monoclinic BaSrBi2S5 (Cm) by DFT (r2SCAN) -> ΔEf -1.28 eV atom⁻¹
tetragonal Pb4F4I3Br (I4mm) by vdW-DF3-opt1 -> ΔEf -1.76 eV atom⁻¹
orthorhombic La2Ru2Zn (Immm) by r²SCAN+rVV10 (remark: doubtful: it includes the strain energy of another functional's geometry) -> ΔEf -0.26 eV atom⁻¹
trigonal VMoN2 (P312) by r²SCAN-L -> ΔEf -0.85 eV atom⁻¹
tetragonal PdGe (P4/nmm) by MACE-MPA-0 (machine-learned potential) -> ΔEf -0.39 eV atom⁻¹
tetragonal MgLaZn2Ga (I-4m2) by PET-OMat-S (machine-learned potential) -> ΔEf -0.38 eV atom⁻¹
hexagonal ScHAt2 (P6_3/mmc) by PET-MAD-S 1.6+D3(BJ) (machine-learned potential) -> ΔEf -1.04 eV atom⁻¹
ZnAl2Te4 (I-4) by PET-OMat-S (machine-learned potential) -> ΔEf -0.47 eV atom⁻¹
tetragonal ordered Sn0.5Ge1.5Pb3 (I-4m2) by vdW-DF2 -> ΔEf 0.16 eV atom⁻¹
K3GeSe3 (C2/m) by PET-MAD-S 1.6 (machine-learned potential) -> ΔEf -1.19 eV atom⁻¹
rhombohedral RbHg4P2Bi (R-3m) by r²SCAN+SOC (remark: doubtful: it includes the strain energy of another functional's geometry) -> ΔEf -0.09 eV atom⁻¹
Ga3AlAsN3 (Pm) by DFT (r2SCAN) -> ΔEf -0.45 eV atom⁻¹